Simulation summary

At the HSE06 level, a (100) slab of Cu3Ni4Ti [I4/mmm] (3.6 Å film) shows a calculated band gap of 0.00 eV.
At the HSE06 level, a (10-10) slab of Zn3Se2Te [P63mc] (10.6 Å film) shows a calculated band gap of 2.20 eV.
At the HSE06 level, a (100) slab of Zn3AuCa [I4mm] (4.1 Å film) shows a calculated band gap of 0.00 eV.
According to LDA, GaCd3 [Cmcm] has a calculated band gap of 0.00 eV.